orthorhombic CoIr [Pmmn] | r²SCAN | D(EF) 1.07 per eV per atom